Relaxed structures from a DFT study of C on As's site at the As core of the 30° Shockley partial in BAs (F-43m)

They can include metastable forms and reference structures, such as a clean host or a free molecule. Learned potentials proposed many of the starting structures, and made any amorphous part.

The defect in the dipole's cell (As287B288C, charge +1), relaxed in r2SCAN:
576
Lattice="18.0959 -16.6167 0.8433 17.1672 16.6167 -0.6945 0 0 13.5337" pbc="T T T"
As 10.554 7.946 -0.269
As 22.318 7.949 -0.151
B 12.526 8.632 -0.171
B 24.258 8.658 -0.215
As 12.546 10.718 -0.151
B 14.554 3.093 -0.059
As 14.513 5.169 -0.117
As 20.396 5.182 -0.096
B 16.472 5.86 -0.095
B 22.336 5.882 -0.14
As 16.46 7.936 -0.109
B 18.417 8.625 -0.105
As 18.43 10.7 -0.082
B 14.521 11.397 -0.091
B 20.385 11.39 -0.103
As 18.504 2.415 -0.022
B 20.441 3.111 -0.048
As 14.575 13.474 -0.02
As 20.425 13.462 -0.046
B 16.547 14.167 0.001
As 10.72 -0.402 0.144
B 12.68 0.324 0.08
B 18.59 0.341 0.065
B 22.656 -2.408 0.225
B 10.91 -2.451 0.268
As 24.713 -5.855 0.38
B 9.01 -5.188 0.392
As 8.98 -3.1 0.375
As 26.69 -3.018 0.421
As 7.084 -5.906 0.493
B 26.685 -5.132 0.471
B 5.21 -2.478 0.599
As 5.422 -0.401 0.673
B 28.711 -2.375 0.771
B 3.466 0.333 0.777
As 34.777 -0.355 0.969
B 32.861 0.353 1.021
As 3.584 2.418 0.995
B 5.587 3.07 1.054
As 5.613 5.166 1.145
As 28.86 -0.295 1.156
B 29.119 3.187 1.298
As 29.141 5.239 1.327
B 7.587 5.85 1.316
B 25.252 5.918 1.441
As 25.237 7.969 1.444
B 9.567 8.658 1.389
As 9.619 2.352 1.503
As 27.184 2.523 1.488
As 11.554 5.162 1.495
As 23.32 5.198 1.538
As 13.512 7.942 1.536
As 21.431 2.422 1.644
B 11.587 3.077 1.566
B 23.359 3.129 1.581
As 17.463 5.174 1.606
B 13.52 5.859 1.557
B 19.412 5.864 1.596
As 19.393 7.933 1.583
B 15.478 8.627 1.578
B 21.339 8.622 1.554
As 15.495 10.706 1.603
As 21.339 10.685 1.574
B 17.459 11.394 1.618
B 21.529 0.349 1.729
As 15.564 2.41 1.655
B 17.511 3.102 1.656
As 17.506 13.471 1.681
B 19.466 14.162 1.666
B 17.757 -13.475 1.845
As 13.73 -0.361 1.773
As 19.593 -0.348 1.762
As 25.4 -0.294 1.751
B 15.663 0.338 1.752
As 15.8 -14.172 1.858
As 17.805 -11.402 1.911
B 19.767 -10.715 1.926
B 15.868 -7.945 1.95
As 15.849 -5.875 1.937
B 17.798 -5.186 1.926
As 11.905 -3.141 1.94
As 17.748 -3.113 1.875
B 13.83 -2.432 1.88
B 19.695 -2.422 1.872
B 9.79 0.295 1.872
B 13.918 -10.697 1.961
As 13.92 -8.633 1.98
As 19.784 -8.638 1.953
B 21.749 -7.953 1.994
As 21.741 -5.873 1.976
B 11.943 -5.206 1.986
B 23.703 -5.174 2.037
As 23.669 -3.093 1.966
B 25.622 -2.358 2.022
As 25.697 -8.665 2.138
B 10.019 -7.965 2.058
As 10.006 -5.907 2.053
As 27.679 -5.856 2.206
B 6.114 -5.254 2.218
B 8.045 -2.554 2.167
B 27.17 0.571 2.175
As 6.118 -3.206 2.264
B 29.665 -5.195 2.373
As 29.71 -3.112 2.45
B 31.712 -2.44 2.522
As 2.435 -0.361 2.466
B 0.499 0.348 2.526
B 6.241 0.328 2.463
As 8.037 -0.556 2.55
As 31.909 -0.354 2.695
B 30.03 0.35 2.781
As 6.537 2.389 2.78
As 30.086 2.455 2.932
B 28.167 5.936 3.036
B 8.57 3.031 3.099
B 26.211 3.289 3.14
As 8.574 5.138 3.059
As 26.207 5.296 3.132
As 10.553 7.95 3.116
B 10.55 5.851 3.151
B 22.34 5.872 3.243
As 22.318 7.935 3.232
B 12.526 8.636 3.214
B 24.265 8.622 3.17
As 12.545 10.724 3.236
As 12.622 2.402 3.3
As 24.326 2.46 3.277
B 14.571 3.103 3.326
B 20.445 3.106 3.334
As 14.521 5.177 3.267
As 20.398 5.177 3.287
B 16.477 5.864 3.289
As 16.461 7.938 3.274
B 18.416 8.624 3.278
As 18.425 10.698 3.301
B 14.521 11.4 3.297
B 20.377 11.384 3.282
As 20.406 13.456 3.338
B 18.6 0.34 3.445
B 24.363 0.369 3.39
As 18.506 2.413 3.361
As 14.572 13.478 3.371
B 16.547 14.168 3.39
As 18.72 -14.178 3.521
B 20.697 -13.488 3.538
As 10.899 -0.385 3.537
As 16.658 -0.351 3.465
As 22.476 -0.336 3.458
B 12.79 0.331 3.462
B 14.854 -13.465 3.575
As 14.885 -11.394 3.633
As 20.745 -11.411 3.614
B 16.836 -10.708 3.612
As 16.846 -8.635 3.637
B 18.801 -7.949 3.64
As 18.786 -5.874 3.627
B 14.864 -5.188 3.628
B 20.741 -5.187 3.648
As 14.817 -3.116 3.58
As 20.694 -3.113 3.589
B 10.937 -2.471 3.642
B 16.755 -2.424 3.554
B 22.643 -2.407 3.611
B 22.722 -10.739 3.673
As 10.996 -8.628 3.744
As 22.74 -8.649 3.698
B 12.943 -7.946 3.683
As 12.923 -5.883 3.672
B 24.71 -7.955 3.797
As 24.715 -5.857 3.762
B 9.051 -5.299 3.785
As 9.049 -3.278 3.781
As 26.705 -3.032 3.798
As 7.092 -5.942 3.879
B 26.691 -5.139 3.852
B 5.177 -2.472 3.985
B 27.231 0.566 4.002
B 28.738 -2.392 4.134
As 5.233 -0.371 4.117
B 3.353 0.351 4.204
As 34.778 -0.355 4.371
As 28.99 -0.318 4.42
B 32.845 0.351 4.426
As 3.555 2.433 4.39
B 5.559 3.107 4.464
As 5.6 5.186 4.541
B 29.137 3.197 4.646
As 27.215 2.516 4.72
As 29.146 5.245 4.698
B 7.583 5.853 4.704
B 9.566 8.661 4.775
As 9.646 2.364 4.883
B 11.604 3.089 4.949
As 11.561 5.169 4.878
As 23.317 5.198 4.932
B 13.525 5.863 4.94
B 25.251 5.917 4.857
As 13.515 7.943 4.92
As 25.238 7.966 4.856
B 21.341 8.621 4.936
As 25.525 -0.28 5.012
As 15.569 2.412 5.043
As 21.427 2.422 5.037
B 17.514 3.102 5.041
B 23.354 3.13 4.974
As 17.465 5.175 4.99
B 19.413 5.864 4.978
As 19.393 7.934 4.966
B 15.48 8.627 4.962
As 15.497 10.704 4.987
As 21.342 10.686 4.954
B 17.459 11.391 5.003
As 8.095 -0.562 5.138
B 21.51 0.348 5.136
As 17.506 13.466 5.067
B 19.463 14.161 5.055
As 15.796 -14.173 5.248
B 17.756 -13.478 5.232
As 13.744 -0.36 5.186
As 19.583 -0.349 5.162
B 9.906 0.312 5.199
B 15.674 0.339 5.152
As 17.804 -11.403 5.295
B 13.921 -10.694 5.34
B 19.768 -10.717 5.309
As 19.785 -8.638 5.335
B 15.869 -7.944 5.332
As 15.849 -5.874 5.32
B 17.797 -5.186 5.309
As 11.91 -3.14 5.335
As 17.747 -3.113 5.259
As 23.682 -3.081 5.344
B 13.836 -2.433 5.271
B 19.692 -2.423 5.258
As 13.922 -8.631 5.362
B 21.751 -7.953 5.376
As 21.744 -5.869 5.357
B 11.945 -5.209 5.377
B 23.71 -5.168 5.418
B 25.647 -2.345 5.385
As 25.696 -8.663 5.523
B 10.023 -7.974 5.468
As 10.013 -5.925 5.473
B 8.071 -2.568 5.466
As 27.676 -5.853 5.593
B 6.118 -5.252 5.592
As 6.13 -3.198 5.628
B 29.659 -5.188 5.763
As 29.698 -3.101 5.845
B 6.344 0.314 5.794
B 31.695 -2.433 5.913
As 2.406 -0.363 5.88
B 0.496 0.349 5.929
As 31.821 -0.34 6.108
B 29.865 0.384 6.2
As 6.557 2.383 6.152
As 30.037 2.469 6.321
As 8.577 5.136 6.441
B 28.177 5.91 6.422
B 8.578 3.026 6.48
B 26.271 3.118 6.513
As 26.242 5.202 6.511
B 10.552 5.85 6.535
As 10.553 7.948 6.499
B 22.336 5.879 6.628
As 22.317 7.944 6.617
B 12.527 8.634 6.596
B 24.259 8.649 6.554
As 12.546 10.719 6.617
B 24.511 0.38 6.739
As 12.613 2.4 6.69
As 18.504 2.414 6.747
As 24.348 2.441 6.654
B 14.567 3.1 6.713
B 20.441 3.11 6.72
As 14.519 5.176 6.652
As 20.395 5.181 6.672
B 16.477 5.863 6.674
As 16.462 7.939 6.659
B 18.418 8.625 6.663
As 18.429 10.7 6.686
B 14.522 11.398 6.677
B 20.384 11.386 6.665
As 14.575 13.475 6.748
As 20.422 13.46 6.72
As 22.555 -0.337 6.82
B 18.59 0.34 6.835
B 16.547 14.167 6.77
As 18.718 -14.176 6.91
B 20.688 -13.48 6.932
B 16.757 -2.425 6.939
As 10.81 -0.389 6.943
As 16.66 -0.352 6.857
B 12.738 0.33 6.866
B 14.833 -13.472 6.963
As 14.877 -11.397 7.018
As 20.741 -11.406 7.003
B 16.833 -10.712 6.996
As 16.845 -8.636 7.02
B 18.801 -7.95 7.024
As 18.787 -5.874 7.01
B 14.867 -5.191 7.013
B 20.745 -5.186 7.031
As 14.821 -3.12 6.967
As 20.701 -3.109 6.971
B 10.925 -2.456 7.028
B 22.656 -2.409 6.992
B 22.715 -10.726 7.064
As 10.999 -8.65 7.135
As 22.737 -8.642 7.086
B 12.944 -7.954 7.067
As 12.926 -5.889 7.058
As 24.713 -5.854 7.147
B 24.709 -7.952 7.181
B 9.028 -5.227 7.176
B 26.685 -5.131 7.238
As 9.012 -3.163 7.178
As 26.691 -3.018 7.188
As 7.086 -5.918 7.264
B 5.21 -2.479 7.368
B 28.711 -2.374 7.538
As 5.357 -0.394 7.489
B 3.426 0.338 7.568
As 34.779 -0.355 7.743
B 32.863 0.353 7.792
As 3.567 2.425 7.767
B 5.561 3.101 7.839
As 28.861 -0.295 7.923
As 5.602 5.183 7.92
B 29.119 3.187 8.066
As 29.141 5.239 8.096
B 7.583 5.852 8.086
B 25.253 5.919 8.21
As 25.238 7.969 8.216
B 9.566 8.658 8.157
As 9.614 2.351 8.274
As 27.184 2.524 8.255
B 11.584 3.077 8.335
B 23.36 3.129 8.349
As 11.553 5.161 8.263
As 23.32 5.198 8.306
B 13.519 5.859 8.324
As 13.512 7.942 8.305
B 15.478 8.627 8.346
B 21.34 8.623 8.322
As 21.342 10.686 8.342
As 15.565 2.41 8.428
As 21.432 2.423 8.412
B 17.512 3.102 8.426
As 17.464 5.175 8.375
B 19.412 5.864 8.364
As 19.393 7.934 8.351
As 15.496 10.707 8.371
B 17.46 11.394 8.387
As 17.507 13.471 8.448
B 19.468 14.163 8.435
As 19.594 -0.348 8.531
As 25.4 -0.294 8.518
B 15.666 0.338 8.534
B 21.529 0.349 8.497
As 15.8 -14.172 8.627
B 17.757 -13.475 8.615
As 17.749 -3.113 8.643
B 19.696 -2.422 8.64
As 13.735 -0.362 8.567
B 9.781 0.295 8.617
As 17.805 -11.402 8.679
B 13.918 -10.697 8.729
B 19.767 -10.716 8.697
As 13.921 -8.632 8.749
As 19.784 -8.639 8.721
B 15.869 -7.946 8.717
As 15.85 -5.875 8.706
As 21.741 -5.873 8.744
B 17.798 -5.186 8.693
As 11.909 -3.14 8.713
As 23.669 -3.093 8.733
B 13.834 -2.433 8.65
B 10.02 -7.962 8.839
B 21.749 -7.954 8.764
As 10.007 -5.904 8.846
B 11.945 -5.205 8.754
B 23.703 -5.174 8.805
B 25.622 -2.358 8.789
As 25.696 -8.664 8.905
B 8.043 -2.535 8.924
B 27.17 0.571 8.941
As 27.679 -5.856 8.974
B 6.117 -5.253 8.983
As 6.125 -3.206 9.03
B 29.664 -5.195 9.141
As 29.71 -3.112 9.217
B 6.266 0.334 9.233
B 31.712 -2.44 9.29
As 8.049 -0.548 9.296
As 2.442 -0.361 9.259
B 0.504 0.347 9.309
As 31.909 -0.355 9.465
B 30.03 0.35 9.549
As 6.532 2.391 9.54
As 30.087 2.454 9.7
As 8.569 5.133 9.825
B 28.167 5.936 9.806
B 8.553 3.027 9.867
B 26.211 3.289 9.907
As 26.207 5.296 9.9
B 10.543 5.845 9.919
As 10.551 7.946 9.884
B 24.266 8.633 9.939
As 24.327 2.46 10.045
As 14.515 5.17 10.035
B 22.341 5.877 10.011
As 16.46 7.936 10.042
As 22.321 7.942 10.001
B 12.523 8.633 9.982
B 18.416 8.625 10.046
As 12.544 10.722 10.004
B 20.38 11.389 10.048
As 12.604 2.388 10.072
As 18.507 2.414 10.129
B 14.558 3.096 10.095
B 20.446 3.107 10.103
As 20.399 5.179 10.055
B 16.473 5.861 10.057
As 18.428 10.699 10.069
B 14.52 11.398 10.065
As 14.572 13.477 10.138
As 20.414 13.459 10.103
As 16.659 -0.351 10.239
As 22.477 -0.336 10.225
B 12.741 0.32 10.248
B 18.601 0.34 10.216
B 24.364 0.369 10.157
B 16.548 14.167 10.158
As 18.721 -14.178 10.294
B 14.854 -13.465 10.343
B 20.699 -13.489 10.317
B 16.755 -2.424 10.323
As 10.82 -0.394 10.343
As 14.886 -11.395 10.401
As 20.745 -11.413 10.387
B 16.836 -10.709 10.38
As 16.847 -8.635 10.404
B 18.801 -7.949 10.408
As 12.922 -5.88 10.442
As 18.787 -5.875 10.394
B 14.865 -5.187 10.397
B 20.742 -5.187 10.416
As 14.816 -3.116 10.351
As 20.695 -3.113 10.357
B 10.927 -2.466 10.399
B 22.643 -2.408 10.379
B 22.722 -10.739 10.453
As 10.997 -8.628 10.517
As 22.74 -8.649 10.471
B 12.943 -7.944 10.451
As 24.715 -5.857 10.53
B 24.71 -7.955 10.566
As 7.096 -5.927 10.65
B 9.039 -5.247 10.571
B 26.69 -5.139 10.619
As 9.024 -3.203 10.582
As 26.705 -3.033 10.565
B 5.184 -2.469 10.742
B 27.23 0.566 10.769
B 28.737 -2.392 10.901
As 5.323 -0.391 10.901
B 3.417 0.339 10.991
As 34.777 -0.355 11.143
As 28.989 -0.319 11.186
B 32.845 0.351 11.196
As 3.575 2.423 11.163
B 5.579 3.081 11.246
As 5.609 5.169 11.317
B 29.137 3.195 11.413
As 27.215 2.516 11.486
As 29.147 5.242 11.465
B 7.585 5.851 11.473
B 9.565 8.659 11.542
As 9.57 2.28 11.641
As 11.537 5.136 11.643
B 25.251 5.921 11.624
As 25.237 7.971 11.623
B 11.553 3.035 11.711
B 23.354 3.131 11.741
As 23.318 5.2 11.699
B 13.508 5.845 11.706
B 19.415 5.868 11.745
As 13.507 7.932 11.687
As 19.398 7.941 11.732
B 15.475 8.621 11.728
B 21.348 8.637 11.702
As 21.356 10.709 11.72
As 25.526 -0.28 11.779
As 15.563 2.411 11.809
As 21.428 2.423 11.804
B 17.511 3.102 11.808
As 17.465 5.176 11.756
As 15.495 10.7 11.753
B 17.459 11.389 11.769
As 17.51 13.465 11.833
B 19.468 14.16 11.82
As 19.585 -0.349 11.93
B 15.66 0.338 11.92
B 21.512 0.348 11.903
As 15.797 -14.173 12.016
B 17.758 -13.478 12.002
As 17.748 -3.113 12.027
B 13.826 -2.432 12.038
B 19.693 -2.422 12.025
C 8.089 -0.601 12.047
As 13.721 -0.361 11.953
B 9.532 0.138 11.959
As 17.805 -11.403 12.063
B 13.921 -10.694 12.107
B 19.769 -10.717 12.079
As 13.922 -8.631 12.129
As 19.786 -8.639 12.104
B 21.751 -7.953 12.146
B 15.869 -7.944 12.099
As 15.85 -5.874 12.088
As 21.745 -5.869 12.126
B 11.941 -5.201 12.145
B 17.797 -5.186 12.076
As 11.897 -3.134 12.102
As 23.682 -3.082 12.111
B 10.019 -7.963 12.235
As 10.005 -5.907 12.24
B 23.71 -5.168 12.186
B 25.648 -2.346 12.152
B 8.058 -2.232 12.207
As 25.696 -8.665 12.291
As 27.676 -5.854 12.36
B 6.139 -5.208 12.356
As 6.168 -3.136 12.391
B 29.658 -5.189 12.53
B 6.686 0.149 12.485
As 29.697 -3.102 12.612
As 2.425 -0.364 12.643
B 31.694 -2.433 12.679
B 0.508 0.348 12.694
As 31.817 -0.34 12.874
As 6.618 2.307 12.908
B 29.863 0.384 12.967
As 30.037 2.468 13.088
B 8.578 3.034 13.238
As 8.583 5.134 13.207
B 28.177 5.909 13.186
B 26.271 3.118 13.279
As 26.242 5.202 13.276
B 10.55 5.848 13.3
As 12.593 2.389 13.448
As 24.349 2.441 13.42
B 24.512 0.38 13.506
As 16.66 -0.351 13.618
As 22.556 -0.337 13.586
As 18.725 -14.177 13.677
B 14.832 -13.472 13.729
B 20.699 -13.484 13.699
As 14.817 -3.12 13.731
As 20.701 -3.108 13.737
B 16.754 -2.425 13.705
As 14.877 -11.397 13.784
As 20.745 -11.409 13.77
B 16.832 -10.711 13.763
B 22.721 -10.733 13.831
As 16.845 -8.636 13.787
B 12.943 -7.953 13.833
B 18.801 -7.949 13.791
As 12.925 -5.887 13.823
As 18.788 -5.873 13.776
B 14.866 -5.191 13.779
B 20.745 -5.185 13.798
As 11 -8.652 13.895
As 22.739 -8.646 13.853
B 24.71 -7.953 13.948
